{"compound": "LiAgZnSiO4", "space_group": "I-4", "method": "the study of doping limits (r2SCAN, against HSE06's band edges)", "Fermi-level limit for hole doping, measured upward from the top of the valence band [eV]": 0.57, "EC − EF at the n-type doping limit [eV]": 1.30, "doping limit (lesser of n-type and p-type) [eV]": 0.57}
{"compound": "skutterudite Sn3Ir2Te3", "method": "the study of doping limits (r2SCAN+rVV10, against HSE06's band edges)", "Fermi-level limit for hole doping, measured upward from the top of the valence band [eV]": -0.58, "EC − EF at the n-type doping limit [eV]": 0.22}